[HSE06 + SOC] Sr2CdAs2 (Cmc21), electrons as charge carriers: Seebeck coefficient at 600 K (doping 1e+18 per cm³) = -331 μV/K, Seebeck coefficient at 600 K (doping 1e+19 per cm³) = -153 μV/K, Seebeck coefficient at 600 K (doping 1e+20 per cm³) = -60 μV/K
[HSE06 + SOC] Ba3SrCa2Te6 (C2/m), electrons as charge carriers: Seebeck coefficient at 600 K (doping 1e+18 per cm³) = -572 μV/K, Seebeck coefficient at 600 K (doping 1e+19 per cm³) = -374 μV/K, Seebeck coefficient at 600 K (doping 1e+20 per cm³) = -187 μV/K, Seebeck coefficient at 600 K (doping 1e+21 per cm³) = -55 μV/K
[HSE06 + SOC] AgCu2TaSe4 (P-42m), holes: Seebeck coefficient at 600 K (doping 1e+18 per cm³) = 630 μV/K, Seebeck coefficient at 600 K (doping 1e+19 per cm³) = 433 μV/K, Seebeck coefficient at 600 K (doping 1e+20 per cm³) = 245 μV/K, Seebeck coefficient at 600 K (doping 1e+21 per cm³) = 96 μV/K
[r2SCAN + SOC] AlTaO4 (C2/m), electrons as charge carriers: Seebeck coefficient at 600 K (doping 1e+18 per cm³) = -702 μV/K, Seebeck coefficient at 600 K (doping 1e+19 per cm³) = -503 μV/K, Seebeck coefficient at 600 K (doping 1e+20 per cm³) = -306 μV/K, Seebeck coefficient at 600 K (doping 1e+21 per cm³) = -121 μV/K